atomic Cl adsorbed on Al/Cu-terminated θ-CuAl2(101)
functional: rev-vdW-DF2
shortest interfacial Cl–Al bond, adsorbate Cl to surface Al: 2.22 angstrom
shortest interfacial Cl–Cu bond, adsorbate Cl to surface Cu: 2.52 angstrom

Ni(tmeda)Cl2 adsorbed on Al/Ni-terminated NiAl(110) precovered with 11.0 H per nm², 1.64 nm² cell, tmeda: tetramethylethylenediamine
functional: rev-vdW-DF2
shortest interfacial Cl–Al bond, adsorbate Cl to surface Al: 2.32 angstrom
longest Ni-N bond length in the adsorbate: 2.19 angstrom
longest C-N bond length in the adsorbate: 1.48 angstrom
internal C-C bond length of the adsorbate: 1.51 angstrom
adsorbate Ni–Cl bond length: 2.40 angstrom

atomic Cl adsorbed on Al-terminated Al3Ta(110) precovered with 9.3 C per nm², 1.4 nm² cell
functional: rev-vdW-DF2
remark: the surface itself rearranges; the layer rearranges into a lower form than its reference; the layer has a lower arrangement that the search missed; the search may have missed a lower arrangement of the layer; may include a further rebuilding of the surface
shortest interfacial Cl–Al bond, adsorbate Cl to surface Al: 2.33 angstrom